At the r2SCAN, of the electrons alone, at long wavelengths level, BaBiO2Cl (Cmcm) shows a refractive index of 1.966 and an optical birefringence of 0.168.